Simulation summary

Q: What does M06-SX give for Ba2MgCrO6 (space group I4/mmm) (on the lattice of Sr2MgCrO6)?
A: The calculated smallest direct gap is 2.033 eV.

Q: What does PET-OMat-S (machine-learned potential) give for PtFe2Pd (space group P4/mmm)?
A: The volume is 13.9 Å³/atom.

Q: What does r2SCAN give for Rb2TaSCl5 (space group I4mm) (remark: without LO-TO splitting)?
A: The highest zone-center phonon frequency is 474 cm-1.

Task: estimate the Stillinger-Weber (force field) result for CdZn4SeTe4 (space group R3m).
Answer: volume 28.2 Å³/atom

Task: estimate the PBEsol+DMFT result for Nb2CN (space group P3m1).
Answer: largest lasting moment of a d shell in the paramagnet 0.090 μB, largest instantaneous moment of a d shell 1.647 μB and mass enhancement of the quasiparticles 1.088

Q: What does PBEsol give for Pb4Sn2S2TeSe3 (space group C2) (remark: doubtful: it relaxed to a cell whose proportions differ from the given one's by over 8%)?
A: The formation energy is -0.47 eV/atom.

Q: What does DD-r²SCANH give for Al2AsSb (space group I-42d)?
A: The calculated smallest direct gap is 1.945 eV.

Q: What does HISS give for WNi3 (space group Pm-3n)?
A: The density of states within about 0.2 eV of the Fermi level is 0.217 states/eV per atom.

Q: What does MS0 give for Cs2Se (space group Fm-3m)?
A: The formation energy is -1.20 eV/atom.

Q: What does HSE06 give for Sc3Ni6ZnIn2 (space group Immm)?
A: The density of states within about 0.4 eV of the Fermi level is 0.483 states/eV per atom and the energy of mixing from ScNi2In and ScNi2Zn in the Fm-3m structure is 6.867 meV/atom.

Task: estimate the PBEsol result for Pd3Al2 (space group I4/mmm).
Answer: resistivity times mean free path, ρλ (along c) 15.28 10⁻¹⁶ Ω m²

Q: What does HSE06 give for LaNaOS (space group P4/nmm)?
A: The calculated band gap is 4.25 eV.

Q: What does PET-OMAD-S (machine-learned potential) give for K4NaLi3S2Se2 (space group Fmm2)?
A: The volume is 23.6 Å³/atom.

Q: What does r2SCAN give for CsK3Pb4O6 (space group R3)?
A: The mean electronic relative permittivity is 4.486, the long-wavelength refractive index (mean over directions) is 2.118 and the birefringence (extraordinary less ordinary index) is -0.008.

Q: What does optB88-vdW give for Ca4RuIrRh2N4 (space group Fmmm) (remark: doubtful: it includes the strain energy of another functional's geometry)?
A: The formation energy is -0.76 eV/atom.

Q: What does mBEEF give for K2Li2Cd2Se3S (space group C2) (remark: doubtful: it includes the strain energy of another functional's geometry)?
A: The formation energy is -1.15 eV/atom.